Simulation summary

compound & space group & system & theory & remark & result \\
\hline
CuAu-I ordered In0.5Ga0.5As & P-4m2 & (V_As + Be_Ga) complex, In and Ga in alternate (001) planes (the real alloy is mostly random), charge 0, atom: As with 1 Be at 2.21 Å, 1 Ga at 2.46 Å and 2 In at 2.62 Å, 2.2 Å from the defect & r2SCAN ΔSCF & such values missed their lab check; one k-point can split like atoms by about 0.3 eV & As 3d core-level shift (CLS) referenced to the ideal bulk crystal -0.19 eV; initial-state contribution to the As 3d core-level shift relative to the perfect crystal -0.28 eV; screening contribution to the As 3d binding-energy shift with respect to the pristine crystal 0.09 eV \\
As-terminated In0.5Ga0.5As(001)/Al2O3 heterostructure & - & As atom (bonded to 1 Ga at 2.42 Å, 1 Al at 2.47 Å and 1 In at 2.66 Å; 5.5 Å from the defect's centre; 1.0 Å into the In0.5Ga0.5As from the interface) at a regular As-As bond with added 2 H (charge 0; 1.2 Å into the In0.5Ga0.5As from the interface) in a stack & PBEsol ΔSCF on HSE06 geometries & atoms' shifts narrowly missed their lab check; one small model of the interface; the alloy is an ordered stand-in; atoms move off their sites & As 3d CLS vs. the same atom with the defect absent 0.21 eV; initial-state As 3d binding energy shift relative to the same atom in the defect-free structure 0.13 eV; core-hole screening contribution to the As 3d shift with respect to the same atom in the absence of the defect 0.08 eV \\